cleavage of the Si–Ge bond by aqueous F⁻ in the SiH2F-GeH3 cluster model of SiGe, explicit solvation by 3 further H2O, 1 mol dm⁻³ etchant, by an associative mechanism by DLPNO-CCSD(T)/CBS//B3LYP-D4 plus ωB97M-V/SMD solvation (remark: this method missed its lab check; the change with temperature is unreliable; ωB97M-V's barriers for Ge and SiGe are far above those from measured etch rates) => log10 of the Eyring rate constant per bond (s⁻¹) at 80 °C and 1 M etchant 6.3